Simulation summary

Formula	Symmetry	Functional	Atomic volume [A^3/atom]
K2AgCdBr5	Cmc21	r2SCAN+rVV10	29.5